{"compound": "CoNiCu3", "space_group": "Cm", "system": "+1.8% shear strain between [001] and [010]", "method": "GGA-PBEsol", "nearest-neighbor distance averaged over all atoms [Å]": 2.436, "smallest first-neighbour distance of copper [Å]": 2.470, "distance from Cu to its farthest first-shell neighbor [Å]": 2.549}
{"compound": "ZrTeClI", "space_group": "R3m, rhombohedral", "method": "HISS", "computed band gap [eV]": 1.5}
{"compound": "Pd3Co5", "space_group": "R3m, rhombohedral", "system": "pressure: 2.5 GPa", "method": "r2SCAN+rVV10", "net magnetization [μ_B/atom]": 1.3}
{"compound": "InRu4Lu5", "space_group": "P4/mmm, tetragonal", "system": "cell parameters taken from Sc5Ru4In", "method": "PET-OMat-S (machine-learned potential)", "elastic tensor component C44 [GPa]": 61.06, "Poisson's ratio (Hill)": 0.323, "longitudinal acoustic velocity (polycrystalline average) [km s⁻¹]": 4.363, "S-wave velocity of the polycrystalline material [km s⁻¹]": 2.230, "Debye temperature ΘD from the average sound velocity [K]": 284.8}
{"compound": "Ga3In3P5As", "space_group": "P3m1, trigonal", "system": "uniaxially strained by -1% along [1-100]", "method": "HSE06@PBE", "computed band gap [eV]": 1.3}
{"compound": "Al3In3P2As4", "space_group": "P3m1, trigonal", "system": "(0001) plane strained biaxially by -1.5%", "method": "HSE", "computed direct band gap [eV]": 1.375, "hole effective mass (harmonic mean over directions) [m_0]": 0.234, "strain energy [meV/atom]": 5.348, "avg. in-plane stress (+ = tension) [GPa]": -2.343}
{"compound": "Fe4GaAlN2", "space_group": "P-6m2", "method": "GGA-PBEsol", "computed band gap [eV]": 0.0}
{"compound": "Ag2CsP", "space_group": "I41/amd, tetragonal", "method": "HSE", "computed band gap [eV]": 1.7}
{"compound": "Cu6MoO8", "space_group": "Pm-3", "method": "r²SCAN", "remark": "doubtful", "ΔHf [eV per atom]": -0.9}
{"compound": "YLu2TaO7", "space_group": "Cmcm", "method": "mBEEF", "remark": "doubtful: it includes the strain energy of another functional's geometry", "ΔHf [eV per atom]": -3.7}
{"compound": "Nb10Pb7", "space_group": "P-31m", "method": "GGA-PBEsol", "elastic tensor component C33 [GPa]": 133.9, "elastic tensor component C44 [GPa]": 58.10, "Poisson's ratio (Hill)": 0.323, "longitudinal acoustic velocity (polycrystalline average) [km s⁻¹]": 3.976, "S-wave velocity of the polycrystalline material [km s⁻¹]": 2.031, "Debye temperature ΘD from the average sound velocity [K]": 247.1}
{"compound": "BaLuTe2F", "space_group": "P4/mmm", "method": "HSE", "elastic tensor component C33 [GPa]": 137.1, "elastic tensor component C44 [GPa]": 18.42, "Poisson's ratio (Hill)": 0.252, "longitudinal acoustic velocity (polycrystalline average) [km s⁻¹]": 3.741, "S-wave velocity of the polycrystalline material [km s⁻¹]": 2.155, "Debye temperature ΘD from the average sound velocity [K]": 227.4}